DFT results

We ran HISS on an O vacancy with added F near the interface of Al2O3 on Al0.25Ga0.75N(0001) (0.8 Å from the Ga-face Al0.25Ga0.75N (0001) interface (interface 1) into the amorphous Al2O3) (remark: one site in one model; a nearby site is lower; a lower state of another sort isn't counted; a lower structure may be missing; not checked against measurements) and found that its passivation energy ΔE_pass w.r.t. molecular F2 at E_F − E_VBM = E_g/2 in Al0.25Ga0.75N (< 0 if exothermic) is -5.41 eV and its passivation reaction energy (negative if exothermic) from HF, releasing 1/2 H2 (Fermi level at mid-gap of Al0.25Ga0.75N) is -2.37 eV.

We ran DFT-HSE06 on B on Ge's site in alpha-GeSe [Pnma] and found that its d_min(B–Se), q = +1 is 1.94 Å, its displacement of B from the lattice site in charge state +1 is 1.17 Å, its d_min(B–Se), q = -1 is 2.01 Å and its displacement of B from the lattice site in charge state -1 is 1.68 Å.

We ran ωB97X-D3(BJ) on the gas-phase oxygen transfer MoO2Cl2 + CO → MoOCl2 + CO2 and found that its S(TS) − S(separated reactants) at 298 K and 1 bar on the triplet path is -123.8 J/(mol K) and its zero-point energy contribution to the activation enthalpy relative to the separated reactants on the triplet pathway is 0.9 kJ mol⁻¹.

When the first intermediate in the aqueous cleavage of the Si-O bond of Si(OH)2-O in the ring Si(OH)2O(SiH2O)2 (a cluster model of strained SiO2) by water (3 further explicit waters, in pure water, associative path; at this point: adduct) is calculated with ωB97M-V/SMD//B3LYP-D4, the bond order (Wiberg) of the Si–O linkage to the departing fragment is 0.68, the intrinsic atomic orbital partial charge on the central silicon atom is 1.88 e and the IAO atomic charge on the departing O atom is -1.02 e.